DFT results

Task: estimate the PBEsol on HSE06 geometries result for an O vacancy with added 2 F (charge 0; at the interface; nearest its centre are F at 1.0 Å, Hf at 1.6 Å and F at 1.7 Å) in a stack of o-Hf0.5Zr0.5O2(100) on a-SiO2 (remark: atoms' shifts narrowly missed their lab check; one small model of the interface; the alloy is an ordered stand-in).
Answer: initial-state O 1s binding-energy shift caused by the defect (one atom 3.7 Å from the defect's centre) -0.01 eV, initial-state O 1s binding-energy shift caused by the defect (one atom 3.8 Å from the defect's centre, the lower in value of 2 sorts there) -0.16 eV, initial-state O 1s binding-energy shift caused by the defect (one atom 3.8 Å from the defect's centre, the higher in value of 2 sorts there) 0.20 eV, initial-state O 1s binding-energy shift caused by the defect (one atom 3.9 Å from the defect's centre) -0.01 eV, initial-state O 1s binding-energy shift caused by the defect (one atom 4.1 Å from the defect's centre) -0.05 eV and initial-state O 1s binding-energy shift caused by the defect (one atom 4.8 Å from the defect's centre) 0.07 eV

Q: What does PBEsol on HSE06 geometries give for a C vacancy (charge 0; 2.2 Å into the 4H-SiC from the interface; nearest its centre are O at 0.4 Å, Si at 1.9 Å and Si at 1.9 Å) in a stack of 4H-SiC(11-20) with an overlayer of SiO2 (remark: atoms' shifts narrowly missed their lab check; one small model of the interface; atoms move off their sites)?
A: The initial-state O 1s binding-energy shift caused by the defect (one atom 0.4 Å from the defect's centre) is 2.06 eV, the initial-state Si 2p binding-energy shift caused by the defect (mean over 2 atoms 1.9 Å from the defect's centre) is 0.91 eV, the initial-state Si 2p binding-energy shift caused by the defect (one atom 2.0 Å from the defect's centre) is 0.77 eV, the initial-state Si 2p binding-energy shift caused by the defect (one atom 2.6 Å from the defect's centre) is -0.66 eV, the initial-state C 1s binding-energy shift caused by the defect (one atom 2.9 Å from the defect's centre, the lower in value of 2 sorts there) is -3.26 eV and the initial-state C 1s binding-energy shift caused by the defect (mean over 2 atoms 2.9 Å from the defect's centre, the higher in value of 2 sorts there) is 0.39 eV.

Task: estimate the PBEsol on HSE06 geometries result for interstitial H (charge +1; 1.7 Å into the amorphous SiO2 from the interface; nearest its centre are H at 0.0 Å, O at 1.0 Å and O at 1.8 Å) in a stack of monoclinic HfO2(001) on amorphous SiO2 (remark: atoms' shifts narrowly missed their lab check; one small model of the interface).
Answer: initial-state O 1s binding-energy shift caused by the defect (one atom 2.7 Å from the defect's centre) 0.69 eV, initial-state Si 2p binding-energy shift caused by the defect (one atom 2.8 Å from the defect's centre) 0.31 eV, initial-state Hf 4f binding-energy shift caused by the defect (one atom 2.9 Å from the defect's centre) 0.52 eV, initial-state O 1s binding-energy shift caused by the defect (mean over 2 atoms 3.0 Å from the defect's centre, the lower in value of 2 sorts there) 0.38 eV, initial-state O 1s binding-energy shift caused by the defect (one atom 3.0 Å from the defect's centre, the higher in value of 2 sorts there) 0.46 eV and initial-state O 1s binding-energy shift caused by the defect (mean over 2 atoms 3.1 Å from the defect's centre) 0.53 eV